Computed values

| Crystal | Space group | Case | Theory | Result |
|---|---|---|---|---|
| L12 Au₃Cu | - | Ga_{Cu} defect, site fraction 1/8 | DFT (PBEsol) | density of states within about 0.4 eV of the Fermi level 0.308 states/eV per atom |
| Fr2HgF2Cl2 | I4/mmm | (100) surface, 7.4 Å film | HSE06 hybrid DFT | calculated band gap 3.4 eV |